DFT results

With r2SCAN+D3(BJ)+SOC, we obtain for KPtF6 in R-3 (remark: doubtful: the average over energy may be far from the value at the Fermi level itself, and can even change the other way) a near-Fermi-level density of states (DOS, window half-width ≈ 0.2 eV) of 0.703 states/eV per atom.
With revPBE0, we obtain for In4AlAs5 in Imm2 a calculated direct gap E_g,dir of 1.330 eV.
With LDA, we obtain for ScInN2 in Pmma (remark: doubtful) an orientationally averaged effective hole mass (harmonic average) of 0.721 m0.
Calculations on tetragonal Sb1 Y2 in P4/nmm with PBEsol (remark: without LO-TO splitting) yield an ω_max(Γ) of 184 cm-1.
Calculations on ScGaZnO4 in R3m (+1.5% biaxial strain in the (0001) plane) with SevenNet-0+D3(BJ) (machine-learned potential) yield a ΔE vs. the undeformed cell of 4.127 meV atom⁻¹ and an average in-plane stress (σ_xx + σ_yy)/2 (tensile > 0) of 3.734 GPa.
Calculations on orthorhombic O4 Pt1 Ru1 in Cmmm with r2SCAN+SOC yield a magnetic moment of 0.19 Bohr magnetons per atom.
Calculations on monoclinic Ca1 O2 in C2/c with r2SCAN+D4 yield a calculated direct gap E_g,dir of 3.721 eV.
Calculations on ZrHf2S2Se4 in C2 with rVV10 yield an a-axis length of 6.513 Å, a lattice constant b of 11.28 Å, a c lattice constant of 6.122 Å, a density ρ of 6.115 g/cm^3, a mean nearest-neighbour (NN) spacing of 2.628 Å and an interaxial angle β in the conventional cell of 90.66 °.
With HSE06, we obtain for tetragonal Al5 Co4 Pt1 in P4/mmm (+2.25% shear strain between [110] and [001]) a calculated energy gap of 0.00 eV.
Calculations on tetragonal ordered PbSe0.8Te0.2 in I4/mmm with HSE06 yield a formation enthalpy of -0.56 eV per atom.
With MACE-MPA-0 (machine-learned potential), we obtain for HfNiCuAl in F-43m (remark: without LO-TO splitting) an ω_max(Γ) of 267 cm-1.
Calculations on Cs3KGaI5 in P1 with PBEsol (remark: doubtful) yield an orientationally averaged effective hole mass (harmonic average) of 2.180 m0.